Computed values

| Crystal | System | Functional | Remark | Adsorption energy for molecular (undissociated) adsorption, negative if favorable [eV] |
|---|---|---|---|---|
| bare TiN(100) | Mo(CO)6 adsorbed on a full inhibitor layer of acetylacetone (enol) (bound by Hacac → C5H7O2* + ½ H2; 3.4 per nm²), 1.78 nm² cell | rev-vdW-DF2//r2SCAN+rVV10 | not checked against measurements; its electronic state is in doubt | -0.32 |